## Ge9Si (space group R3m), -1.5% biaxial strain in the (0001) plane
GGA-PBEsol results
calculated electronic band gap: 0.2 eV

## NiTa2 (space group Fm-3m), -0.8% uniaxial strain along [001]
GGA-PBEsol results
calculated electronic band gap: 0.0 eV
experiment: unstrained NiTa2 (C16, I4/mcm): band gap 0 eV (a metal, no gap)